bare Cu(100) slab, F atom (bonded to 2 Cu of the surface; one of 2 alike) of reacted XeF2 (split into Xe (on Cu) and 2 × F (on Cu)), coverage 0.99 per nm² | r²SCAN+rVV10 (remark: other products may be lower) | r(F_ads–Cu_surf) 1.94 Å | height along the surface normal, measured from the adsorbate-free slab's topmost heavy atom 1.5 Å